PtInF6 in C2/m, no. 12, Sn_In, 1 out of 4 by SG4 (remark: doubtful: it includes the strain energy of another functional's geometry) -> substitutional energy 0.12 eV
(11-20) Co6PdNi surface in P3m1, no. 156, film thickness 6.3 Å by r2SCAN meta-GGA -> average DOS within approximately ±0.2 eV of the Fermi level 0.814 states/eV per atom, electron spin polarization in an energy window around E_F -66.44 %, maximum atom-resolved spin moment 2.197 Bohr magnetons
Sc6SiTe5 in C2/m, no. 12 by SevenNet-0 (machine-learned potential) -> compression modulus 64 GPa
In2TiF6 in C2/m, (010) surface, 7.5 Å film by r2SCAN meta-GGA -> EA 4.36 eV
(001) CrNi4 surface in I4/m, no. 87, film thickness 3.4 Å by r2SCAN meta-GGA -> average DOS within approximately ±0.2 eV of the Fermi level 1.369 states/eV per atom, electron spin polarization in an energy window around E_F -52.72 %, maximum atom-resolved spin moment 3.842 Bohr magnetons
(101) Ta5Mo2 surface in I4/mmm, no. 139, film thickness 9.6 Å by HSEsol -> average DOS within approximately ±0.2 eV of the Fermi level 0.607 states/eV per atom
Fe5Pt4Pd in P2/m, (110) surface, 9.2 Å film by HSE06 hybrid DFT -> magnetic moment per atom 1.86 μ_B/atom
AcTlSe2 in R-3m, (11-20) surface, 13.5 Å film by r2SCAN meta-GGA -> calculated energy gap 2.07 eV